First-principles data

formula; symmetry; functional; remark; enthalpy of formation [eV/atom]
Al3Se4; R-3m; r²SCAN-L; doubtful: it includes the strain energy of another functional's geometry; -0.77